Computed values

ZnO [P63mc], wurtzite structure, in compression along [10-10], other stresses relaxed by DFT-r2SCAN -> minimum Zn–O distance at maximum stress among atoms that are neighbors in the unstrained crystal 1.97 Å, longest Zn-O distance at maximum stress among pairs that are neighbours in the undeformed lattice 1.98 Å